First-principles data

Compound	Symmetry	System	Method	Remark	b(¹⁹⁵Pt) (A_∥ = a_iso + 2b) [MHz]
monoclinic ZrO2	P21/c	Pt on Zr's site, charge -3, spin 1/2, about C1 symmetry, nucleus: Pt with 4 O at 2.02 to 2.33 Å and 1 Zr at 2.79 Å, part of the defect and with the most spin	DD-PBE0 on HSE06 geometries	transition-metal guests' couplings missed their lab check; this charge is never the stable one; the orbital term is left out, and may be large	-225